{"compound": "bare C54-TiSi2(001) versus amorphous SiO2 with 4.1 OH per nm²", "system": "initial uptake of MoCl5 after the inhibitor trimethoxy(propyl)silane (100 Pa; a full layer wherever it stays), precursor at 10 Pa", "method": "transition-state theory on r2SCAN+rVV10 (no better than guessing on published processes)", "remark": "this method missed its lab check on sticking probabilities; first steps on ideal surfaces, not a film's selectivity; one patch of a glass that a learned potential made; the slab has a lower form; this approach missed its lab check on selectivity; uptake on SiO2 may be too low; uptake on TiSi2(001) is rough", "log10 of the uptake rate on TiSi2(001) over that on SiO2 (250 °C)": 1.0, "log10 of the uptake rate on TiSi2(001) over that on SiO2 (400 °C)": 1.8, "log10 of the uptake rate on TiSi2(001) over that on SiO2 (550 °C)": 2.2}